compound; case; theory; intrinsic atomic orbital partial charge on cadmium [e]; intrinsic atomic orbital charge on the acetylacetonate ligand [e]; average IAO charge per water ligand [e]; IAO charge on the hydroxide ligand [e]; max q_IAO(H) [e]
aqueous [Cd(C5H7O2)(OH)(H2O)2] complex; "distorted trigonal bipyramidal, singlet, ligand bound by 2 carbonyl O; ligand, in any protonation state: acetylacetonate"; ωB97M-V/SMD//B3LYP-D4 with no outer waters; 1.56; -0.83; 0.05; -0.82; 0.427